Calculated properties

| Compound | Space group | Case | Theory | Remark | Result |
|---|---|---|---|---|---|
| (010)-oriented FeAuSb4 surface | #14 | d_slab = 9.6 Å | PBEsol | - | density of states within about 0.2 eV of the Fermi level 0.448 states/eV per atom |
| In5Ga2P5As2 | #44 | Sb_{As} (next to 4 In), 1-in-4 replacement | r²SCAN-L | doubtful: it includes the strain energy of another functional's geometry | substitution energy 0.62 eV |
| Ca2Pd2In3 | #12 | - | r²SCAN | - | shortest distance between two atoms 2.733 Å |
| CoAgAl3 | #156 | Sn_{Al} (8-fold site), 1-in-18 replacement | PET-OMAD-S (machine-learned potential) | - | substitution energy 0.36 eV |
| AgInBi | #216 | - | PBEsol | doubtful | density of states within about 0.2 eV of the Fermi level 0.605 states/eV per atom; mean Fermi velocity 8.203 10⁵ m/s |
| Al2VO5 | Cmcm | (001) surface, 14.3 Å film | r²SCAN | - | work function 5.70 eV |
| MgCd2Sn3O6 | P1 | - | TPSSh | - | computed widest gap near the Fermi level 2.329 eV; computed gap between filled and empty levels 2.329 eV |
| ZrTaSnSe6 | #8 | 2D sheet, 2L | HSE06+D3(BJ) | - | computed band gap 0.00 eV |
| Rh4NiSi2 | R-3m | - | r²SCAN+rVV10 | doubtful: it includes the strain energy of another functional's geometry | formation energy -0.61 eV per atom |
| Ni3GeSi2 | #11 | - | r²SCAN | - | volume 11.9 Å³ per atom |
| HfZr2SSe5 | #156 | As_{Se} (site 3 of 5), 1-in-20 replacement | HSE06+D3(BJ) | doubtful | computed widest gap near the Fermi level 0.635 eV; net spin moment of the cell 0.000 μB; largest spin moment on one atom 0.000 μB |
| chalcopyrite CuAlS2 | - | Au_{Al}, 1-in-8 replacement | PBEsol | doubtful: the moment doesn't fit the electron count, so bands are partly filled on this k-mesh | net spin moment of the cell 0.554 μB; largest spin moment on one atom 0.048 μB |
| (100)-oriented PbSnS2 surface | #59 | d_slab = 6.2 Å | vdW-DF-cx | doubtful: it includes the strain energy of another functional's geometry | surface energy 0.69 J/m² |
| Mg2Au9Ag | #123 | Cd_{Mg}, 1-in-4 replacement | MACE-MPA-0 (machine-learned potential) | - | substitution energy 1.09 eV |
| SrGa2O4 | #122 | Sr_{i}^{0}, 28-atom supercell, referenced to the pure elements | r²SCAN | - | formation energy 2.45 eV |
| HgTe | P3221 | Sc substituting for Hg, 1 in 12 | PET-OMat-S (machine-learned potential) | - | substitution energy -1.83 eV |